Relaxed structures from a DFT study of interstitial Ga at the perfect screw dislocation in Si (Fd-3m)

They can include metastable forms and reference structures, such as a clean host or a free molecule. Learned potentials proposed many of the starting structures, and made any amorphous part.

The defect in the dipole's cell (GaSi576, charge -1), relaxed in r2SCAN:
577
Lattice="20.3435 -18.8596 1.9249 19.8426 18.8596 -1.9245 0 0 15.3992" pbc="T T T"
Si 28.888 9.806 -0.96
Si 13.282 8.974 -0.702
Si 26.657 9.052 -0.746
Si 13.278 6.616 -0.632
Si 15.503 9.777 -0.556
Si 24.412 13.013 -0.581
Si 17.761 5.877 -0.462
Si 24.438 5.911 -0.532
Si 19.979 6.685 -0.451
Si 19.973 9.041 -0.496
Si 22.194 9.846 -0.538
Si 15.504 12.135 -0.525
Si 22.19 12.205 -0.488
Si 17.723 12.938 -0.448
Si 17.787 3.523 -0.32
Si 17.702 15.293 -0.318
Si 19.913 16.109 -0.294
Si 13.565 -0.454 0.046
Si 15.729 0.361 -0.031
Si 22.255 0.411 -0.037
Si 32.478 0.359 -0.035
Si 39.062 0.389 0.001
Si 19.851 18.46 -0.05
Si 26.677 -0.372 0.051
Si 5.599 0.445 0.079
Si 24.642 -3.5 0.397
Si 13.501 -2.813 0.358
Si 5.487 2.79 0.356
Si 34.533 3.484 0.395
Si 32.314 2.68 0.54
Si 11.317 -3.705 0.641
Si 26.862 -2.692 0.552
Si 28.738 0.558 0.619
Si 7.718 3.513 0.606
Si 11.304 -6.025 0.716
Si 7.711 5.888 0.701
Si 29.15 -6.66 0.841
Si 30.008 6.664 0.844
Si 30.018 9.024 0.918
Si 9.052 -6.693 1.04
Si 9.926 6.656 1.047
Si 9.927 9.019 0.968
Si 31.375 -5.912 1.178
Si 27.754 6.005 1.169
Si 12.166 9.756 1.186
Si 25.543 9.851 1.223
Si 31.37 -3.546 1.262
Si 12.203 2.679 1.348
Si 27.739 3.687 1.251
Si 14.411 5.84 1.336
Si 25.544 12.215 1.29
Si 6.765 -2.663 1.375
Si 16.631 6.646 1.437
Si 23.32 6.705 1.4
Si 16.627 9.003 1.384
Si 23.317 9.063 1.368
Si 18.848 9.807 1.428
Si 14.387 12.914 1.392
Si 4.546 -3.483 1.495
Si 33.594 -2.794 1.531
Si 25.557 2.788 1.543
Si 14.425 3.484 1.488
Si 21.099 5.906 1.481
Si 18.842 12.163 1.469
Si 21.059 12.971 1.46
Si 10.286 -0.55 1.602
Si 18.907 2.737 1.64
Si 21.118 3.55 1.616
Si 21.034 15.324 1.599
Si 23.32 -0.378 1.937
Si 33.556 -0.447 1.864
Si 2.198 0.42 1.902
Si 12.404 0.355 1.882
Si 18.96 0.387 1.912
Si 25.488 0.428 1.877
Si 35.758 0.363 1.93
Si 16.762 -0.432 1.958
Si 6.681 -0.337 2.024
Si 19.159 -16.119 2.177
Si 21.37 -15.302 2.199
Si 21.275 -3.537 2.212
Si 16.826 -2.785 2.186
Si 21.349 -12.947 2.33
Si 19.088 -6.698 2.338
Si 21.305 -5.891 2.349
Si 14.616 -3.591 2.289
Si 23.485 -2.721 2.259
Si 35.669 2.709 2.265
Si 4.362 3.579 2.282
Si 16.885 -12.214 2.372
Si 23.567 -12.142 2.406
Si 16.876 -9.858 2.422
Si 23.567 -9.784 2.439
Si 19.097 -9.053 2.38
Si 14.628 -5.946 2.419
Si 14.663 -13.017 2.465
Si 25.791 -6.619 2.514
Si 10.154 -2.774 2.509
Si 12.41 -9.094 2.62
Si 25.787 -8.975 2.576
Si 12.414 -6.745 2.628
Si 28.036 -3.478 2.588
Si 31.147 3.502 2.576
Si 28.027 -5.849 2.703
Si 8.814 2.869 2.652
Si 31.147 5.863 2.702
Si 8.713 0.563 2.93
Si 28.89 9.831 2.897
Si 7.934 -5.868 3.031
Si 28.715 0.625 3.027
Si 11.059 5.85 3.04
Si 32.518 -6.755 3.1
Si 28.887 2.935 3.127
Si 26.642 6.749 3.139
Si 13.289 8.976 3.15
Si 26.652 9.096 3.133
Si 7.947 -3.498 3.151
Si 30.255 -2.761 3.186
Si 11.061 3.484 3.182
Si 13.289 6.621 3.222
Si 24.429 5.938 3.327
Si 15.508 9.778 3.294
Si 22.192 9.841 3.308
Si 15.508 12.135 3.324
Si 24.41 13 3.259
Si 34.717 -3.589 3.447
Si 17.755 5.871 3.387
Si 19.975 6.679 3.398
Si 19.97 9.035 3.353
Si 22.188 12.198 3.359
Si 17.726 12.938 3.403
Si 3.399 -2.715 3.478
Si 15.562 2.7 3.475
Si 17.778 3.515 3.529
Si 24.438 3.582 3.457
Si 17.706 15.294 3.534
Si 36.931 -2.784 3.551
Si 22.228 2.774 3.565
Si 19.915 16.109 3.559
Si 3.249 -0.375 3.814
Si 36.908 -0.431 3.8
Si 26.694 -0.322 3.809
Si 15.599 0.358 3.836
Si 22.255 0.423 3.835
Si 39.106 0.387 3.843
Si 19.862 18.459 3.827
Si 13.375 -0.458 3.933
Si 20.075 -0.4 3.86
Si 5.412 0.439 3.893
Si 32.511 0.369 3.864
Si 22.496 -16.09 4.098
Si 18.04 -15.339 4.138
Si 17.946 -3.568 4.126
Si 20.154 -2.752 4.105
Si 30.395 -0.552 4.13
Si 24.631 -3.481 4.247
Si 13.489 -2.802 4.209
Si 5.474 2.798 4.207
Si 34.529 3.492 4.249
Si 18.012 -12.983 4.276
Si 24.688 -12.927 4.333
Si 20.23 -12.175 4.266
Si 20.222 -9.818 4.307
Si 22.444 -9.012 4.349
Si 15.754 -6.725 4.332
Si 22.437 -6.654 4.3
Si 17.971 -5.923 4.256
Si 13.538 -12.237 4.435
Si 15.757 -9.081 4.363
Si 24.658 -5.844 4.396
Si 26.85 -2.659 4.375
Si 32.307 2.691 4.393
Si 26.911 -12.145 4.504
Si 13.538 -9.885 4.5
Si 26.911 -9.79 4.517
Si 11.258 -3.525 4.457
Si 7.658 3.687 4.492
Si 11.265 -5.9 4.553
Si 7.67 6.006 4.566
Si 29.147 -6.679 4.688
Si 30.012 6.669 4.692
Si 29.141 -9.039 4.762
Si 9.93 9.027 4.817
Si 30.018 9.028 4.765
Si 9.05 -6.666 4.899
Si 9.922 6.669 4.892
Si 31.403 -6.019 5
Si 27.772 5.965 5.028
Si 12.171 9.748 5.044
Si 31.41 -3.696 5.058
Si 27.762 3.623 5.105
Si 25.526 9.883 5.086
Si 6.774 -2.694 5.197
Si 12.213 2.65 5.228
Si 14.409 5.833 5.194
Si 16.628 9.001 5.236
Si 23.309 9.075 5.222
Si 25.529 12.233 5.152
Si 14.389 12.911 5.241
Si 4.553 -3.502 5.333
Si 14.432 3.471 5.348
Si 21.093 5.91 5.335
Si 16.631 6.642 5.29
Si 23.309 6.72 5.256
Si 18.85 9.807 5.28
Si 18.846 12.164 5.32
Si 21.066 12.973 5.311
Si 33.596 -2.806 5.373
Si 25.557 2.806 5.388
Si 21.044 15.329 5.449
Si 8.691 0.535 5.451
Si 18.904 2.74 5.49
Si 21.114 3.555 5.472
Si 6.572 -0.37 5.729
Si 33.657 -0.447 5.708
Si 18.967 0.389 5.745
Si 25.583 0.456 5.707
Si 16.777 -0.431 5.764
Si 23.389 -0.364 5.776
Si 2.217 0.418 5.803
Si 35.83 0.36 5.768
Si 12.297 0.325 5.879
Si 19.172 -16.122 6.025
Si 21.382 -15.31 6.047
Si 16.824 -2.782 6.029
Si 14.614 -3.591 6.136
Si 21.28 -3.526 6.064
Si 23.49 -2.708 6.114
Si 35.68 2.701 6.105
Si 4.361 3.578 6.139
Si 21.356 -12.954 6.18
Si 16.885 -12.208 6.224
Si 19.099 -9.047 6.233
Si 19.091 -6.691 6.192
Si 21.309 -5.882 6.201
Si 14.664 -13.01 6.323
Si 23.574 -12.15 6.257
Si 16.879 -9.852 6.275
Si 23.566 -9.794 6.288
Si 14.632 -5.945 6.261
Si 12.407 -9.083 6.444
Si 25.792 -9.011 6.42
Si 12.409 -6.727 6.431
Si 25.784 -6.649 6.357
Si 27.996 -3.502 6.407
Si 8.822 2.758 6.36
Si 31.128 3.492 6.425
Si 28.009 -5.867 6.543
Si 10.164 -2.881 6.504
Si 30.38 -0.592 6.602
Si 31.138 5.858 6.551
Si 28.888 9.823 6.746
Si 10.264 -0.575 6.782
Si 7.918 -5.86 6.892
Si 30.25 -2.898 6.898
Si 11.042 5.85 6.884
Si 32.526 -6.771 6.96
Si 7.917 -3.495 7.032
Si 28.885 2.841 6.983
Si 11.029 3.482 7.004
Si 26.638 6.757 6.969
Si 13.284 8.971 7.008
Si 26.649 9.097 6.973
Si 13.279 6.615 7.074
Si 15.505 9.775 7.145
Si 24.413 13.011 7.127
Si 17.762 5.879 7.241
Si 24.428 5.946 7.172
Si 19.973 9.042 7.208
Si 22.194 9.848 7.166
Si 15.504 12.132 7.175
Si 22.189 12.206 7.216
Si 34.72 -3.592 7.292
Si 3.418 -2.72 7.323
Si 15.58 2.707 7.335
Si 24.445 3.596 7.309
Si 19.98 6.686 7.254
Si 17.723 12.936 7.253
Si 36.932 -2.786 7.401
Si 22.238 2.773 7.414
Si 17.789 3.525 7.385
Si 17.704 15.291 7.383
Si 19.915 16.107 7.406
Si 32.384 0.312 7.591
Si 13.567 -0.451 7.75
Si 3.38 -0.375 7.681
Si 20.078 -0.395 7.707
Si 26.608 -0.357 7.701
Si 36.91 -0.435 7.661
Si 15.731 0.365 7.675
Si 22.284 0.421 7.679
Si 39.088 0.39 7.696
Si 28.715 0.603 7.68
Si 19.852 18.459 7.656
Si 5.602 0.444 7.781
Si 22.495 -16.088 7.96
Si 18.046 -15.337 7.982
Si 17.943 -3.56 7.975
Si 20.154 -2.747 7.957
Si 18.015 -12.983 8.122
Si 20.233 -12.176 8.112
Si 22.437 -6.657 8.148
Si 17.967 -5.916 8.107
Si 24.634 -3.492 8.094
Si 13.503 -2.809 8.06
Si 5.488 2.789 8.057
Si 34.519 3.464 8.081
Si 24.691 -12.927 8.193
Si 20.224 -9.82 8.155
Si 15.753 -9.078 8.215
Si 22.444 -9.014 8.197
Si 15.748 -6.721 8.184
Si 24.658 -5.853 8.24
Si 26.849 -2.681 8.232
Si 32.297 2.642 8.208
Si 13.527 -12.225 8.285
Si 13.525 -9.861 8.347
Si 11.319 -3.699 8.343
Si 7.719 3.514 8.306
Si 26.905 -12.127 8.402
Si 26.907 -9.777 8.394
Si 11.307 -6.017 8.418
Si 7.711 5.889 8.402
Si 29.144 -6.672 8.533
Si 30.017 6.672 8.545
Si 29.142 -9.034 8.613
Si 30.022 9.03 8.619
Si 9.055 -6.68 8.744
Si 9.926 6.659 8.748
Si 9.925 9.023 8.668
Si 31.391 -5.979 8.829
Si 31.397 -3.643 8.866
Si 27.76 3.689 8.923
Si 27.764 6.007 8.862
Si 12.161 9.77 8.892
Si 25.544 9.854 8.949
Si 12.203 2.681 9.05
Si 14.409 5.846 9.044
Si 25.544 12.218 9.006
Si 6.765 -2.663 9.078
Si 16.631 6.649 9.14
Si 23.319 6.714 9.113
Si 16.625 9.005 9.088
Si 23.315 9.07 9.077
Si 18.846 9.809 9.132
Si 14.381 12.916 9.089
Si 4.546 -3.485 9.2
Si 33.588 -2.806 9.211
Si 25.573 2.812 9.228
Si 14.424 3.488 9.193
Si 21.101 5.907 9.188
Si 18.839 12.164 9.173
Si 21.057 12.971 9.164
Si 10.285 -0.548 9.303
Si 18.914 2.738 9.344
Si 21.126 3.551 9.326
Si 21.03 15.325 9.303
Si 33.55 -0.449 9.496
Si 23.387 -0.357 9.65
Si 2.2 0.419 9.606
Si 12.402 0.356 9.583
Si 18.977 0.388 9.618
Si 35.76 0.352 9.585
Si 25.573 0.473 9.621
Si 16.774 -0.43 9.66
Si 6.68 -0.337 9.727
Si 19.164 -16.119 9.877
Si 21.373 -15.302 9.899
Si 21.287 -3.525 9.912
Si 16.83 -2.783 9.888
Si 21.35 -12.947 10.031
Si 19.093 -6.694 10.038
Si 14.619 -3.588 9.991
Si 23.498 -2.703 9.962
Si 28.87 0.557 10.043
Si 35.658 2.696 9.953
Si 4.363 3.581 9.983
Si 16.88 -12.22 10.07
Si 23.567 -12.143 10.106
Si 16.876 -9.861 10.122
Si 23.566 -9.785 10.139
Si 19.098 -9.052 10.08
Si 14.631 -5.943 10.12
Si 21.312 -5.882 10.051
Si 14.657 -13.029 10.16
Si 25.788 -6.623 10.21
Si 10.154 -2.772 10.212
Si 31.158 3.478 10.24
Si 12.414 -9.09 10.321
Si 25.785 -8.977 10.274
Si 12.417 -6.742 10.329
Si 28.012 -3.482 10.265
Si 28.02 -5.849 10.392
Si 8.813 2.871 10.353
Si 31.153 5.84 10.393
Si 8.712 0.565 10.632
Si 28.892 9.821 10.601
Si 7.934 -5.866 10.737
Si 30.278 -2.897 10.745
Si 28.937 2.796 10.717
Si 11.058 5.855 10.741
Si 32.506 -6.737 10.806
Si 26.665 9.057 10.846
Si 7.947 -3.497 10.855
Si 11.06 3.488 10.882
Si 13.284 6.637 10.927
Si 26.668 6.693 10.859
Si 13.278 8.998 10.86
Si 30.532 -0.63 11.014
Si 24.438 5.927 11.031
Si 15.504 9.785 10.996
Si 22.19 9.841 11.015
Si 15.498 12.142 11.027
Si 24.408 13.003 10.966
Si 34.71 -3.587 11.137
Si 17.754 5.871 11.088
Si 19.974 6.679 11.1
Si 19.969 9.036 11.055
Si 22.186 12.198 11.063
Si 17.718 12.944 11.105
Si 36.923 -2.782 11.247
Si 3.396 -2.715 11.181
Si 15.563 2.699 11.175
Si 17.778 3.515 11.229
Si 24.461 3.573 11.162
Si 17.694 15.3 11.235
Si 22.248 2.768 11.27
Si 19.906 16.111 11.261
Si 3.245 -0.374 11.519
Si 36.877 -0.429 11.491
Si 26.948 -0.29 11.538
Si 15.599 0.356 11.533
Si 22.294 0.418 11.546
Si 32.536 0.364 11.51
Si 39.083 0.386 11.541
Si 19.841 18.461 11.529
Si 13.376 -0.459 11.632
Si 20.104 -0.4 11.563
Si 5.409 0.441 11.597
Si 22.497 -16.09 11.799
Si 18.03 -15.344 11.834
Si 17.953 -3.569 11.827
Si 20.164 -2.752 11.808
Si 24.661 -3.469 11.937
Si 13.488 -2.804 11.909
Si 5.474 2.8 11.908
Si 34.51 3.474 11.945
Si 18.008 -12.988 11.974
Si 24.69 -12.924 12.034
Si 20.228 -12.176 11.965
Si 20.223 -9.818 12.007
Si 22.446 -9.009 12.049
Si 15.756 -6.727 12.031
Si 22.445 -6.649 12
Si 17.973 -5.923 11.956
Si 13.538 -12.245 12.13
Si 15.756 -9.084 12.063
Si 24.668 -5.834 12.094
Si 26.889 -2.636 12.088
Si 32.282 2.672 12.083
Si 26.912 -12.14 12.204
Si 13.539 -9.892 12.198
Si 26.914 -9.783 12.216
Si 11.258 -3.529 12.158
Si 7.659 3.691 12.192
Si 11.265 -5.904 12.254
Si 7.671 6.011 12.266
Si 29.147 -6.663 12.385
Si 30.013 6.625 12.387
Si 29.143 -9.025 12.46
Si 9.929 9.038 12.517
Si 30.014 8.995 12.463
Si 9.05 -6.674 12.601
Si 9.922 6.678 12.591
Si 31.39 -5.959 12.705
Si 31.39 -3.618 12.748
Si 27.811 5.807 12.72
Si 27.831 3.399 12.813
Si 12.158 9.791 12.753
Si 25.532 9.867 12.784
Si 6.773 -2.693 12.898
Ga 29.089 -0.344 12.882
Si 12.212 2.65 12.926
Si 14.407 5.833 12.89
Si 16.625 9.003 12.935
Si 23.312 9.064 12.924
Si 25.532 12.222 12.851
Si 14.382 12.922 12.947
Si 4.551 -3.5 13.037
Si 14.431 3.471 13.045
Si 21.096 5.906 13.033
Si 16.629 6.644 12.989
Si 23.315 6.706 12.959
Si 18.847 9.809 12.979
Si 18.843 12.167 13.018
Si 21.063 12.975 13.01
Si 33.592 -2.806 13.069
Si 25.575 2.74 13.081
Si 21.04 15.332 13.147
Si 8.691 0.535 13.152
Si 18.905 2.737 13.187
Si 21.117 3.551 13.168
Si 33.606 -0.458 13.404
Si 6.572 -0.369 13.43
Si 18.966 0.384 13.434
Si 25.645 0.393 13.39
Si 16.777 -0.436 13.457
Si 23.422 -0.371 13.497
Si 2.203 0.42 13.504
Si 35.789 0.357 13.465
Si 12.296 0.324 13.576
Si 19.163 -16.123 13.723
Si 21.375 -15.311 13.745
Si 16.823 -2.787 13.726
Si 14.613 -3.597 13.834
Si 21.291 -3.532 13.765
Si 23.505 -2.717 13.81
Si 35.667 2.7 13.805
Si 4.359 3.58 13.838
Si 21.355 -12.954 13.878
Si 16.878 -12.217 13.923
Si 19.097 -9.052 13.932
Si 19.092 -6.696 13.891
Si 21.311 -5.886 13.901
Si 14.657 -13.026 14.019
Si 23.574 -12.148 13.956
Si 16.875 -9.859 13.974
Si 23.569 -9.79 13.987
Si 14.628 -5.953 13.96
Si 12.402 -9.101 14.142
Si 25.796 -9.002 14.119
Si 12.405 -6.741 14.13
Si 25.792 -6.639 14.056
Si 28.018 -3.48 14.118
Si 8.822 2.759 14.059
Si 31.109 3.447 14.146
Si 28.021 -5.852 14.247
Si 10.163 -2.883 14.202
Si 31.128 5.823 14.256
Si 10.264 -0.577 14.48
Si 7.917 -5.864 14.591
Si 30.263 -2.845 14.646
Si 11.041 5.851 14.581
Si 26.658 6.694 14.639
Si 32.5 -6.711 14.68
Si 7.916 -3.498 14.731
Si 11.029 3.482 14.703
Si 28.912 2.69 14.823
Si 30.386 -0.518 14.889
Si 34.708 -3.583 14.996
Si 3.414 -2.714 15.022
Si 15.578 2.702 15.029
Si 24.454 3.552 14.997
Si 36.92 -2.78 15.106
Si 22.235 2.763 15.109
Si 3.376 -0.371 15.377
Si 20.056 -0.403 15.401
Si 36.871 -0.429 15.369
Si 22.491 -16.086 15.658
Si 18.036 -15.341 15.681
Si 17.94 -3.566 15.673
Si 20.152 -2.754 15.652
Si 18.011 -12.986 15.821
Si 20.23 -12.178 15.81
Si 22.438 -6.66 15.848
Si 17.962 -5.923 15.805
Si 24.692 -12.924 15.892
Si 20.223 -9.822 15.854
Si 15.747 -9.087 15.913
Si 22.444 -9.016 15.897
Si 15.743 -6.729 15.882
Si 24.66 -5.857 15.941
Si 13.518 -12.245 15.986
Si 13.519 -9.877 16.047
Si 26.906 -12.121 16.102
Si 26.91 -9.77 16.094
Si 29.146 -9.025 16.316
